Calculations on an O atom (bonded to 2 In and 2 Zn; 3.02 Å from the defect) at an O vacancy holding one H (charge +1; as H on metal; the missing O was bonded to 2 In and 2 Zn; nearest metals Zn at 2.0 Å, In at 2.1 Å, Zn at 2.1 Å, In at 2.5 Å and Zn at 2.9 Å) in amorphous In-Zn oxide (In:Zn = 1:2) with LAK on r2SCAN geometries (remark: such values missed their lab check; a learned potential made the glass; the sign means little, as η is near 1) yield a quadrupole coupling C_Q of ¹⁷O of -2.63 MHz. Calculations on an O atom (bonded to 3 Ga; 3.37 Å from the defect) at an O vacancy holding one H (charge +1; as H on metal; the missing O was bonded to 2 Ga and 1 Zn; nearest metals Ga at 1.6 Å, Zn at 2.3 Å, Ga at 2.8 Å, Ga at 2.8 Å and Ga at 3.2 Å) in non-crystalline Ga-Zn oxide of metal composition Ga:Zn = 5:1 with LAK on r2SCAN geometries (remark: such values missed their lab check; a learned potential made the glass) yield a quadrupole coupling C_Q of ¹⁷O of 4.08 MHz. With r2SCAN, we obtain for an O atom (bonded to 4 In; 3.99 Å from the defect) at interstitial H (charge -1; as H on metal; nearest metals In at 1.8 Å, In at 1.9 Å, Zn at 2.6 Å, In at 3.2 Å and Zn at 3.5 Å) in amorphous In-Zn oxide (In:Zn = 2:1) (remark: such values missed their lab check; a learned potential made the glass; usually not the lowest form at this charge) a quadrupole coupling C_Q of ¹⁷O of -1.31 MHz and a field-gradient asymmetry η of 0.73. Calculations on an O atom (bonded to 2 Ga and 1 Zn; 3.54 Å from the defect) at an O vacancy holding one H (charge +1; as H on metal; the missing O was bonded to 2 Ga and 1 Zn; nearest metals Ga at 1.7 Å, Zn at 3.0 Å, Ga at 3.0 Å, Ga at 3.2 Å and Ga at 3.5 Å) in non-crystalline Ga-Zn oxide of metal composition Ga:Zn = 2:1 with HSE06 on r2SCAN geometries (remark: such values missed their lab check; a learned potential made the glass; includes a lasting rearrangement of the glass) yield a quadrupole coupling C_Q of ¹⁷O of 5.54 MHz. Calculations on an O atom (bonded to 2 Ga at 1.76 to 1.78 Å) in a-Ga2O3 (no defects, quench #5) with HSE06 on r2SCAN geometries (remark: such values missed their lab check; a learned potential made the glass) yield a quadrupole coupling C_Q of ¹⁷O of -6.49 MHz. With r2SCAN, we obtain for an O atom (neighbours Zn at 2.08 Å (which has 4 O), In at 2.11 Å (4 O), In at 2.11 Å (5 O), In at 2.35 Å (6 O); 1.98 Å from the defect) at an O vacancy (charge +2; the missing O was bonded to 2 In and 2 Zn; nearest metals Zn at 2.1 Å, In at 2.3 Å, In at 2.3 Å, Zn at 2.4 Å and Zn at 3.5 Å) in amorphous oxide with a metal composition of In:Ga:Zn = 2:1:3 (remark: such values missed their lab check; a learned potential made the glass) a quadrupole coupling C_Q of ¹⁷O of 2.22 MHz and a field-gradient asymmetry η of 0.79. Calculations on an O atom (bonded to 1 In and 2 Ga at 1.83 to 2.21 Å) in non-crystalline In-Ga oxide of metal composition In:Ga = 2:1 (no defects, quench #4) with r2SCAN (remark: such values missed their lab check; a learned potential made the glass) yield a quadrupole coupling C_Q of ¹⁷O of 4.93 MHz and a field-gradient asymmetry η of 0.71. With LAK on r2SCAN geometries, we obtain for an O atom (bonded to 3 Ga; 2.60 Å from the defect) at interstitial H (charge -1; as H on metal; nearest metals Ga at 1.6 Å, Zn at 2.4 Å, Ga at 2.8 Å, Zn at 2.9 Å and Ga at 3.0 Å) in amorphous oxide with a metal composition of In:Ga:Zn = 1:4:1 (remark: such values missed their lab check; a learned potential made the glass; usually not the lowest form at this charge) a quadrupole coupling C_Q of ¹⁷O of 4.23 MHz.